Computed values

At the DD-PBE0+SOC level, La3AgO6 [P2/m] shows a theoretical band gap of 2.70 eV. At the PBEsol+DMFT level, Ti [Ibam] shows a theoretical band gap of 0.00 eV. In the lab, Ti (P63/mmc) shows a band gap of 0 eV (a metal, no gap).